r²SCAN+rVV10 gives F adatom on a bare Al(111) slab (θ = 0.91 nm⁻²) (remark: some Bader basins are ill defined) a net charge of the adsorbed species by Bader partitioning of -0.91 e.
rev-vdW-DF2 predicts that H$_{2}$ adsorbed on a (111) iridium surface already carrying 1.9 acetylacetonate groups per square nanometer (1.61 nm² cell, acac: acetylacetonate) (remark: an adsorbed state may be short-lived) has a net charge of the adsorbed species by Bader analysis of -0.01 e, an adsorption-induced work function change of 0.00 eV and a highest-frequency harmonic mode of the adsorbate of 4212 cm⁻¹.
rev-vdW-DF2 gives adsorbed SiH$_{2}$SiH$_{2}$ on Si-terminated tetragonal MoSi$_{2}$(112) (remark: some starts fell apart, so it may be short-lived) a net charge of the adsorbed species by Bader analysis of 0.07 e, a Δφ on adsorption at 1.24 nm² per adsorbate of 0.10 eV and a highest-frequency harmonic mode of the adsorbate of 2120 cm⁻¹.
rev-vdW-DF2 predicts that hydrogen adatom on the silicon-terminated NiSi$_{2}$(111) surface has a net charge of the adsorbed species by Bader analysis of -0.61 e, a Δφ on adsorption at 1.15 nm² per adsorbate of 0.01 eV and a highest-frequency harmonic mode of the adsorbate of 2024 cm⁻¹.
r²SCAN+rVV10 gives benzotriazole adsorbed on bare C54-TiSi2(001) (not dissociated, surface concentration 0.64E14 cm-2) (remark: the thin slab distorts; the surface is metastable, as it has a lower form) a net charge of the adsorbed species by Bader partitioning of -1.20 e and a work function change upon adsorption of -0.29 eV.
r²SCAN+rVV10 predicts that B$_{2}$H$_{6}$ on hydroxylated h-La$_{2}$O$_{3}$(0001) (10.0 OH/nm²) (not dissociated, surface concentration 0.83E14 cm-2) (remark: one of several forms of this termination; the surface is metastable, as it has a lower form; at best metastable, as a reacted form is lower in r2SCAN+rVV10) has a net charge of the adsorbed species by Bader partitioning of -0.02 e and an adsorption-induced vacuum level shift of 0.11 eV.
r²SCAN+rVV10 gives Hf(NMe2)4 adsorbed on amorphous InGaZnO4 with 6.9 OH per nm² (not dissociated, surface concentration 0.86E14 cm-2) (remark: one small patch, and a learned potential made the glass; the surface is metastable, as it has a lower form) a net charge of the adsorbed species by Bader partitioning of 0.18 e and an adsorption-induced vacuum level shift of -0.36 eV.
rev-vdW-DF2 gives the AlHF adsorbate on the Al/Ni-terminated NiAl(110) facet a net charge of the adsorbed species by Bader analysis of 0.49 e, a Δφ on adsorption at 0.94 nm² per adsorbate of 0.42 eV and a highest-frequency harmonic mode of the adsorbate of 1638 cm⁻¹.